Computed values

Crystal  Space group  Functional  Result
Rb2HgCd2Te4  Ima2  r2SCAN+rVV10  density 5.65 g/cm³; cohesive energy 2.41 eV/atom
Hf2FeH2  I4/mmm  r2SCAN  density 12.12 g/cm³; energy above competing phases 52 meV/atom; states at Fermi level 0.13 per eV per atom